Computed values

| Formula | System | Method | Remark | Result |
|---|---|---|---|---|
| c-[C(C(C)(CH₃))CHCHC(CH₃)CHCH] adsorbed on Ru(0001) | - | optB88-vdW//rev-vdW-DF2 | the same calculation in rev-vdW-DF2 missed its lab check | formation energy (against CH4(g) and H2(g)) 6.98 eV |
| gas-phase dissociation GaMe2(dmp) → GaMe(dmp) + CH3 | dmp: 3-dimethylaminopropyl | r2SCAN-D4//ωB97X-D3(BJ) | not checked against measurements | bond dissociation energy at 0 K 3.04 eV |
| a-SiO₂ (4.1 OH/nm²) | methoxo(methyl)bis(methylcyclopentadienyl)hafnium adsorbed on a full inhibitor layer of trimethoxy(propyl)silane (bound by Si(nPr)(OMe)3 + H* → SiC5H13O2* + CH4O; 2.8 per nm²), less one molecule per cell,, 1.45 nm² cell, gas at 10 Pa | transition-state theory on ωB97M-V//r2SCAN+rVV10 | not checked against measurements; one patch of a glass that a learned potential made; the slab has a lower form; with estimated vibrations | log10 of the equilibrium fractional coverage by the intact molecule, ignoring reactions (250 °C) -5.9 |
| peroxide O-O dimer (self-trapped holes, defect charge +2) in amorphous In-Ga-O (1:2 In:Ga) | on atoms within a few Å of an O site at the top of the valence band, originally bonded to Ga at 1.81 Å, Ga at 1.86 Å | DFT (r2SCAN) | a learned potential made the glass; not checked against measurements, and a related check on crystals missed; a single hole may be bound too weakly; one site in one model; the holes would rather be in the valence band | effective correlation energy U -0.17 eV |
| the Σ25 (430)[001] symmetric tilt grain boundary in bcc Nb | - | DFT (r2SCAN) | not checked against measurements; may depend on the cell's size | work of separation to the crystal's plain, relaxed faces 3.91 J/m² |
| β-ZrF₄ (100) facet | reaction Zr* + 4 F* + CO(g) → Zr vacancy + ZrF4(CO)(g) at a top Zr atom (originally bonded to 6 F), 1.54 nm² cell | r2SCAN+rVV10 | not checked against measurements | overall reaction energy per atom removed 3.11 eV |
| Si₀.₅Ge₀.₅(100)(2×1) with one F per dimer atom | etch step (*Si)2(*SiF)GeF + H(g) → (*Si)2GeHF + *SiF• (H• breaking the Ge-Si dimer bond, from the Ge side), at a site where one Ge atom starts bonded to F at 1.74, Si at 2.40, Si at 2.41, Si at 2.46 Å, 1.22 nm² cell | rev-vdW-DF2//r2SCAN+rVV10 | not checked against measurements; one random arrangement of the alloy | reaction energy (from the separated reactants to the product) -1.48 eV |
| gas-phase dissociation GeMe3(iPr) → GeMe3 + iPr | - | ωB97M-V//ωB97X-D3(BJ) | not checked against measurements | bond dissociation energy at 0 K 3.14 eV |